DFT results

At the HSE06-D3(BJ)//r2SCAN+rVV10 level, the reaction SiH3CH3(g) → SiH3* + CH3* (dissociative adsorption) at two neighbouring atoms of a step's edge (bare Si and bare Si) on otherwise H-covered Si(001)-2×1 with unrebonded SB steps (4.73 nm² cell) (remark: not checked against measurements) shows an adsorption energy before reaction, E(adsorbed) − E(separated) of -0.41 eV and an overall reaction energy, from the separated reactants to the product of -2.44 eV. According to rev-vdW-DF2//r2SCAN+rVV10, the reaction O-H* + SiPh(OMe)3 → O-SiPh(OMe)2* + MeOH (first ligand exchange) on amorphous SiO2 with 4.1 OH/nm² (1.45 nm² surface cell) (remark: not checked against measurements; one patch of a glass that a learned potential made) has an adsorption energy before reaction, E(adsorbed) − E(separated) of -1.38 eV, an E(separated products) − E(separated reactants) of -0.84 eV, an energy of reaction from isolated reactants to isolated products, at the best site identified of -0.95 eV, a ΔE_rxn from the separated reactants to the adsorbed products, prior to desorption of -1.20 eV and a product desorption energy of 0.35 eV.